Simulation summary

crystal, system, functional, remark, log10 of the uptake rate on Ru(0001) over that on SiO2 (150 °C)
clean Ru(0001) vs. amorphous SiO2 with 4.1 OH/nm², "initial uptake of pentakis(dimethylamido)tantalum after the inhibitor acetic acid (100 Pa; a layer with a one-molecule gap in each cell wherever it stays), precursor at 10 Pa", transition-state theory on rev-vdW-DF2//r²SCAN+rVV10 (no better than guessing on published processes), "this method missed its lab check on sticking probabilities; first steps on ideal surfaces, not a film's selectivity; one patch of a glass that a learned potential made; the slab has a lower form; this approach missed its lab check on selectivity; uptake on Ru(0001) is rough; uptake on SiO2 is rough", -21.9